low-cristobalite SiO2 (101) facet terminated by single silanols at 4.9/nm², Mo atom (in C10H24MoN3; bonded to 3 N, and to O of the surface) of the adsorbed product of the step O-H* + Mo(NtBu)2(NMe2)2 → O-Mo(NtBu)2(NMe2)* + HNMe2, at a coverage of 0.61/nm² by PBEsol ΔSCF on r2SCAN+rVV10 geometries (remark: its lab check passed, but had no case like this; its calibration, in a metal, may not carry over; the product may have lower forms; less sure for a transition metal in a compound) → Mo 3d5/2 core-level binding energy (CLBE, from the surface's pre-adsorption vacuum level, aligned to one measured peak) 235.76 eV
single cobalt adatom on cobalt (0001) with bismuth on a quarter of the top-layer lattice sites by transition-state theory on r2SCAN+rVV10 with RPBE's prefactor (remark: not checked against measurements; the adatom is metastable, as it's lower once it enters or rearranges the surface; the added element's arrangement is assumed) → jump rate per path along the easiest diffusion direction at 25 °C 25000 s⁻¹, jump rate per path along the easiest diffusion direction at 100 °C 1e+06 s⁻¹, jump rate per path along the easiest diffusion direction at 250 °C 6.8e+07 s⁻¹, jump rate per path along the easiest diffusion direction at 400 °C 7e+08 s⁻¹
homogeneous gas-phase protolytic reaction between IrF6 and HI producing IrF5I and HF by CCSD(T)//ωB97X-D3(BJ) (remark: the same calculation in ωB97M-V missed its lab check on activation energies; strong spin-orbit coupling is left out; its basis overbinds saddles with such heavy atoms, so the barrier is probably too low) → transition-state enthalpy at 298 K (relative to the separated reactants, quartet path, step 2 of 2) 1.1 kJ/mol
reaction Hdmap* → dmap* + H* on Al-terminated θ-CuAl2(001), Hdmap: 1-dimethylamino-2-propanol, dmap: 1-dimethylamino-2-propoxide by r2SCAN+rVV10//rev-vdW-DF2 (remark: the same calculation in rev-vdW-DF2 missed its lab check) → activation energy from the adsorbed reactant 0.26 eV, transition-state energy relative to the gas-phase reactant -1.14 eV
isolated neutral Cr–Rh atom pair, energies in the center-of-mass system, classical scattering by the repulsive branch of the lowest state identified by scalar-relativistic MP2 (remark: not checked against measurements; less sure, as one determinant describes the pair poorly; far from CCSD(T), as second order isn't enough) → diffusion cross section at 100 eV 3.62 Å², diffusion cross section at 300 eV 2.37 Å², diffusion cross section at 1000 eV 1.36 Å², diffusion cross section at 3000 eV 0.717 Å²
O2* dissociation to 2 O* on acac/Ru(0001) at 1.9 acac/nm², 1.59 nm² cell, acac: acetylacetonate by optB88-vdW//rev-vdW-DF2 (remark: the same calculation in rev-vdW-DF2 missed its lab check on clean surfaces' barriers; any barrier to entering the layer is left out; no saddle, as the path falls straight to the products) → Ea,app along the proposed path (gas-phase reactant as reference) -2.40 eV
amorphous In-Ga-Zn oxide (In:Ga:Zn = 3:1:1), metal with a share of the trapped electrons at interstitial H (charge -1; with two electrons trapped on metals) by LAK ΔSCF on r2SCAN geometries (remark: not checked against measurements; a learned potential made the glass; most sites may ionize in a larger cell; most sites include a lasting rearrangement of the glass; most sites are probably less stable than at charge +1) → intersite spread in the chemical shift of the In 3d photoelectron binding energy (1σ, restricted to the 17 sites where that atom is In) 0.26 eV
non-crystalline InGaZnO4 formed by cooling at 270 kelvin per picosecond, O atom (bonded to 2 In, 1 Ga and 1 Zn; 3.42 Å from the defect) at an O vacancy (charge +2; the missing O was bonded to 3 In; nearest metals In at 2.3 Å, In at 2.5 Å, In at 2.7 Å, In at 3.2 Å and Ga at 3.5 Å) by LAK on r2SCAN geometries (remark: such values missed their lab check; a learned potential made the glass) → ¹⁷O QCC (C_Q) -2.06 MHz
amorphous InGaZnO_x (In/Ga/Zn molar ratio 2/1/1), O atom (neighbours Ga at 1.92 Å (which has 5 O), In at 2.02 Å (5 O), In at 2.03 Å (6 O); 3.75 Å from the defect) at an O vacancy (charge 0; the missing O was bonded to 2 In, 1 Ga and 1 Zn; nearest metals Zn at 1.4 Å, In at 2.3 Å, In at 2.4 Å, Ga at 2.4 Å and Zn at 3.5 Å), broadening = 1 eV, energy calibrated to expt. ZnO peak by r2SCAN with half a core hole (remark: not checked against measurements; a learned potential made the glass; it may ionize in a larger cell) → maximum cross-section σ_max of the 1st of 4 O K-edge absorption peaks 0.91 Mb, O K-edge XAS peak cross-section (peak 2 of 4) 0.98 Mb, O K-edge XAS peak height (absolute cross section, 3rd of 4 peaks) 0.55 Mb, peak absorption cross section σ_peak at the oxygen K edge (4th peak out of 4) 0.49 Mb
NiCp(NO) adsorbed on Ni/Si-terminated NiSi(010) (axes b < a < c) by rev-vdW-DF2 (remark: this method missed its lab check) → energy of adsorption (negative = exothermic) -2.83 eV, reaction energy of formation from solid nickel and the gases CH4, NH3, H2O and H2 6.36 eV
NH2/NH-terminated amorphous Si3N4 (4.3 NH2/nm², 4.3 NH/nm²), reaction [C5H9O2]* + Ru(EtCp)2 → EtCp* + [C5H9O2]Ru(EtCp) (Ru(EtCp)2 = bis(ethylcyclopentadienyl)ruthenium) at a full inhibitor layer of pivalic acid (bound by tBuCOOH + NH2* → C5H9O2* + NH3; 3.4 per nm²), 1.16 nm² periodic slab model by ωB97M-V//r2SCAN+rVV10 (remark: not checked against measurements; from a constrained structure, not a true saddle; its edge-sharing tetrahedra may be unusually reactive; one patch of a glass that a learned potential made; other bonds change too; the slab has a lower form) → transition-state energy referenced to the reactants at infinite separation 8.72 eV, transition-state energy relative to the adsorbed state 9.46 eV
Zn-substituted wurtzite Al0.67Sc0.33N, 18.8% on cation sites, with 6.25% of N sites vacant to compensate, fully relaxed, one Al23Sc16Zn9N45 SQS, lowest unconstrained polarization switching pathway found for 48 f.u. by r²SCAN (remark: not checked against measurements) → polarization reversal barrier 35.1 meV per formula unit
reaction cyclo[CH(SiH)CHCHCHCH]* → cyclo[CH(Si)CHCHCHCH]* + H* on Si-terminated C49-TiSi2(021) (axes a < c < b) by r2SCAN+rVV10//rev-vdW-DF2 (remark: the same calculation in rev-vdW-DF2 missed its lab check) → activation energy from the adsorbed reactant 0.86 eV
SiGe:Al (F-43m, N_Al = 8.7×10²⁰ cm⁻³, 3.7% of Si sites), ordered alloy, periodic dopants (q = 0, site sym. -43m), undoped r2SCAN cell by r²SCAN (remark: not checked against measurements) → average distance from Al to its nearest neighbors 2.434 Å, displacement Δr of Al relative to the host lattice site 0.00 Å, average nearest-neighbor distance of the replaced atom in the undoped crystal 2.402 Å
atomic F on C-precovered Mo(110) (11.6 C/nm²), periodic surface cell of 1.12 square nanometres by rev-vdW-DF2 (remark: this method missed its lab check on clean surfaces; the surface itself rearranges; the layer rearranges into a lower form than its reference; the search may have missed a lower arrangement of the layer; may include a further rebuilding of the surface) → energy of adsorption (negative = exothermic) -5.56 eV, change in adsorption energy relative to the clean surface (positive = weaker binding) -0.38 eV
sapphire (Al2O3), manganese at the aluminum position (Mn_Al), global-minimum configuration found for each charge state by HSE (remark: not checked against measurements) → defect relaxation volume in charge state -1 at EF = E_VBM 8.2 Å3, V_rel (q = -1, EF = CBM) 0.0 Å3
a vacancy of Al paired with O in place of N at the 180° domain wall on (10-10) in wurtzite AlN, the zigzag inversion boundary IDB*, charge -2, defect at (0.333, 0.667, 0) and (0.333, 0.667, -0.5) of the non-polar parent's cell, one defect per 93 Å² of wall by HSE06 on r2SCAN+rVV10 geometries (remark: not checked against measurements; the defect partly reverses its neighbours; uncorrected for its images' field, which can attract the wall) → defect-to-DW binding energy (positive means attraction) 0.139 eV, magnitude of the energy change of the defect from one domain to the other 0.848 eV
TiO2 in the rutile structure, (001) epilayer with +2% strain along both in-plane directions, space group I-4, axes as in undistorted rutile, ordered a ≤ b by r2SCAN+rVV10 (remark: not checked against measurements; its symmetry isn't settled) → a 4.676 Å, unit-cell dimension b 4.676 Å, lattice parameter c 2.921 Å, cell volume per formula unit 31.92 Å3
6R-CaSi2 (R-3m), r2SCAN structure by LAK → ρλ along the a axis at constant λ 43.2 ×10⁻¹⁶ Ω m², ρ₀λ product along c (constant mean free path approximation) 89.9 ×10⁻¹⁶ Ω m², resistivity-mean free path product ρλ in the constant-λ approximation (from the orientationally averaged conductivity) 52.2 ×10⁻¹⁶ Ω m²
Al/Sc-terminated Al3Sc(111) with one Al atom 2.5 Å below the surface replaced by S by r2SCAN+rVV10 on rescaled rev-vdW-DF2 geometries (remark: the same calculation in rev-vdW-DF2 missed its lab check on pure metals) → incorporation energy of S in place of Al (vs. gaseous H2S less H2 for S, crystalline Al for the removed atom) -0.13 eV, segregation energy E_seg with respect to the same type of site at a depth of 4.9 Å (negative if this site is favoured) -0.44 eV
the reaction 1.321 TaSi2(s) + TaBr5(g) → 0.4643 Ta5Si3(s) + 5/4 SiBr4(g) by r2SCAN+rVV10//rev-vdW-DF2 (remark: this method missed its lab check, putting depositions too far uphill) → ΔEel for the reaction -0.16 eV, reaction free energy at 200 °C with each gas at 1 bar -0.28 eV, reaction free energy at 300 °C with each gas at 1 bar -0.31 eV, reaction free energy at 400 °C with each gas at 1 bar -0.33 eV
surface reaction SiCl2I* → SiCl2* + I* on the Ni-terminated δ-Ni2Si(100) surface (axes b < a < c) by rev-vdW-DF2 (remark: this method missed its lab check; a bond is so stretched that an adsorbate may be little more than its pieces) → activation energy from the adsorbed reactant 0.29 eV
an O vacancy with added N near the interface of monoclinic HfO2(001) on amorphous SiO2, 0.2 Å into the monoclinic HfO2 from interface 1 by r²SCAN (remark: one site in one model; shallow levels aren't counted; includes a wider rearrangement of the stack) → stable charge state with the Fermi level at the VBM of monoclinic HfO2 3 e, q_stable (EF at CBM of m-HfO2) -1 e
IrAl (Pm-3m, #221), randomly distributed O interstitials, concentration of 6.1 per 100 host sites by GGA-PBEsol (remark: a cell changed shape, which a film might not allow; not fully relaxed) → r.m.s. atomic displacement √⟨u²⟩ relative to the lattice sites 0.20 Å, largest principal strain against the perfect crystal at equal volume (in any cell, uncertain by up to 2 points) 3.9 %, average interstitial–Al coordination number 2.1, average interstitial–Ir coordination number 2